RbKPdBr2Cl2 in P2/m; HSE06 hybrid DFT; computed VBM–CBM gap 2.80 eV